First-principles data

Within r²SCAN, an O atom (bonded to 2 In and 2 Ga; 3.19 Å from the defect) at an O vacancy (charge +2; the missing O was bonded to 1 In and 2 Ga; nearest metals Ga at 1.9 Å, Ga at 2.2 Å, In at 2.7 Å, Ga at 3.2 Å and Zn at 3.5 Å) in low-density a-InGaZnO4 (ρ = 5.24 g/cm³) (remark: not checked against measurements; a learned potential made the glass; without the cell's charged background, about 0.2 eV higher per unit of positive charge; with the core hole its sign may differ) is found to have a ΔEB(O 1s, initial state) with respect to the pristine-film O average of 0.48 eV and an O 1s binding energy shift without final-state effects, relative to the same atom in the absence of the defect of 0.08 eV.